crystal; case; functional; remark; mixing enthalpy ΔH_mix with respect to Hf2SSe2Te and Zr2SSe2Te in the same 2D structure [meV atom⁻¹]
HfZr3S2Se4Te2; freestanding sheet; PET-OMAD-S (machine-learned potential); -; 0.329
HfZrSSe2Te; freestanding sheet; HSEsol; doubtful: it includes the strain energy of another functional's geometry; 0.140